First-principles data

ordered In₀.₅Ga₀.₅Se₀.₇₅S₀.₂₅, free-standing 2D crystal
functional: PBE+D4
remark: doubtful: it includes the strain energy of another functional's geometry
alloy formation energy referenced to the corresponding InGaS₂ and InGaSe₂ sheets: 10.11 meV atom⁻¹